1. As2 In1 O8 Y1 (space group No. 119): r²SCAN (remark: signs depend on the cell's orientation) piezoelectric stress coefficient (e15) 0.06 C/m², piezoelectric stress coefficient (e31) 0.05 C/m²
2. CuAu-ordered CuAlSe2: r2SCAN+rVV10 and r2SCAN (remark: signs depend on the cell's orientation) piezoelectric stress coefficient (e15) 0.03 C/m², piezoelectric stress coefficient (e31) 0.03 C/m²